Computed values

Formula, Space group, Method, Result
Ti4AlBi2, I4/mcm, r²SCAN, Drude plasma energy ħΩ_p 1.86 eV; rms Fermi velocity ⟨v_F²⟩^(1/2) 2.36 ×10⁵ m/s; figure of merit ρ0λ 36.5 ×10⁻¹⁶ Ω m²; min. plasma freq. 1.50 eV; largest principal plasma frequency 2.42 eV; ρλ product along the best axis 22.5 ×10⁻¹⁶ Ω m²
Al4GaCu7, P-1, r²SCAN, Drude plasma energy ħΩ_p 6.13 eV; rms Fermi velocity ⟨v_F²⟩^(1/2) 9.59 ×10⁵ m/s; figure of merit ρ0λ 13.3 ×10⁻¹⁶ Ω m²; min. plasma freq. 5.67 eV; largest principal plasma frequency 6.44 eV; ρλ product along the best axis 12.4 ×10⁻¹⁶ Ω m²
Zn5Cu2Ru, I4/mmm, r²SCAN, Drude plasma energy ħΩ_p 5.09 eV; rms Fermi velocity ⟨v_F²⟩^(1/2) 6.51 ×10⁵ m/s; figure of merit ρ0λ 13.2 ×10⁻¹⁶ Ω m²; min. plasma freq. 4.14 eV; largest principal plasma frequency 5.50 eV; ρλ product along the best axis 11.2 ×10⁻¹⁶ Ω m²
AlGaZn4Pt2, P-6m2, r²SCAN, Drude plasma energy ħΩ_p 5.96 eV; rms Fermi velocity ⟨v_F²⟩^(1/2) 10.1 ×10⁵ m/s; figure of merit ρ0λ 14.5 ×10⁻¹⁶ Ω m²; min. plasma freq. 4.15 eV; largest principal plasma frequency 6.69 eV; ρλ product along the best axis 12.0 ×10⁻¹⁶ Ω m²
Ga2AgSe4, I-4, r²SCAN+rVV10, Drude plasma energy ħΩ_p 1.79 eV; rms Fermi velocity ⟨v_F²⟩^(1/2) 1.97 ×10⁵ m/s; figure of merit ρ0λ 34.0 ×10⁻¹⁶ Ω m²; min. plasma freq. 1.72 eV; largest principal plasma frequency 1.82 eV; ρλ product along the best axis 32.1 ×10⁻¹⁶ Ω m²
Fe8V4Y, I4/mmm, r²SCAN, Drude plasma energy ħΩ_p 2.47 eV; rms Fermi velocity ⟨v_F²⟩^(1/2) 2.48 ×10⁵ m/s; figure of merit ρ0λ 22.0 ×10⁻¹⁶ Ω m²; min. plasma freq. 2.27 eV; largest principal plasma frequency 2.82 eV; ρλ product along the best axis 18.0 ×10⁻¹⁶ Ω m²
TiAl3, P63/mmc, r²SCAN, Drude plasma energy ħΩ_p 4.51 eV; rms Fermi velocity ⟨v_F²⟩^(1/2) 4.77 ×10⁵ m/s; figure of merit ρ0λ 12.2 ×10⁻¹⁶ Ω m²; min. plasma freq. 4.48 eV; largest principal plasma frequency 4.58 eV; ρλ product along the best axis 11.0 ×10⁻¹⁶ Ω m²
Mg24Dy5, I-43m, r²SCAN, Drude plasma energy ħΩ_p 2.67 eV; rms Fermi velocity ⟨v_F²⟩^(1/2) 3.28 ×10⁵ m/s; figure of merit ρ0λ 26.3 ×10⁻¹⁶ Ω m²
Co4Fe3Ti, Pmmm, r²SCAN, Drude plasma energy ħΩ_p 4.04 eV; rms Fermi velocity ⟨v_F²⟩^(1/2) 4.61 ×10⁵ m/s; figure of merit ρ0λ 15.4 ×10⁻¹⁶ Ω m²; min. plasma freq. 3.43 eV; largest principal plasma frequency 4.50 eV; ρλ product along the best axis 13.3 ×10⁻¹⁶ Ω m²
Al9Fe3Ca, C2/m, r²SCAN, Drude plasma energy ħΩ_p 3.39 eV; rms Fermi velocity ⟨v_F²⟩^(1/2) 4.44 ×10⁵ m/s; figure of merit ρ0λ 21.3 ×10⁻¹⁶ Ω m²; min. plasma freq. 3.13 eV; largest principal plasma frequency 3.87 eV; ρλ product along the best axis 16.0 ×10⁻¹⁶ Ω m²
Ba2NiSn3, Fmmm, r²SCAN, Drude plasma energy ħΩ_p 2.54 eV; rms Fermi velocity ⟨v_F²⟩^(1/2) 3.60 ×10⁵ m/s; figure of merit ρ0λ 30.2 ×10⁻¹⁶ Ω m²; min. plasma freq. 1.40 eV; largest principal plasma frequency 3.04 eV; ρλ product along the best axis 22.2 ×10⁻¹⁶ Ω m²
IrNb2Ta3, Cmmm, r²SCAN, Drude plasma energy ħΩ_p 4.80 eV; rms Fermi velocity ⟨v_F²⟩^(1/2) 5.71 ×10⁵ m/s; figure of merit ρ0λ 13.0 ×10⁻¹⁶ Ω m²; min. plasma freq. 4.40 eV; largest principal plasma frequency 5.12 eV; ρλ product along the best axis 11.5 ×10⁻¹⁶ Ω m²
Zn16RuY2, R3m, r²SCAN, Drude plasma energy ħΩ_p 3.09 eV; rms Fermi velocity ⟨v_F²⟩^(1/2) 4.06 ×10⁵ m/s; figure of merit ρ0λ 23.2 ×10⁻¹⁶ Ω m²; min. plasma freq. 2.89 eV; largest principal plasma frequency 3.45 eV; ρλ product along the best axis 19.5 ×10⁻¹⁶ Ω m²
RhRuCr2, Pmmn, r²SCAN, Drude plasma energy ħΩ_p 3.58 eV; rms Fermi velocity ⟨v_F²⟩^(1/2) 3.09 ×10⁵ m/s; figure of merit ρ0λ 13.3 ×10⁻¹⁶ Ω m²; min. plasma freq. 3.05 eV; largest principal plasma frequency 3.93 eV; ρλ product along the best axis 10.8 ×10⁻¹⁶ Ω m²
ZnIrMnV, F-43m, r²SCAN, Drude plasma energy ħΩ_p 5.21 eV; rms Fermi velocity ⟨v_F²⟩^(1/2) 4.58 ×10⁵ m/s; figure of merit ρ0λ 8.57 ×10⁻¹⁶ Ω m²; current spin polarization 4 %
Mo6MgTe6, C2/m, r²SCAN+rVV10, Drude plasma energy ħΩ_p 1.67 eV; rms Fermi velocity ⟨v_F²⟩^(1/2) 3.92 ×10⁵ m/s; figure of merit ρ0λ 94.6 ×10⁻¹⁶ Ω m²; min. plasma freq. 0.32 eV; largest principal plasma frequency 2.83 eV; ρλ product along the best axis 35.7 ×10⁻¹⁶ Ω m²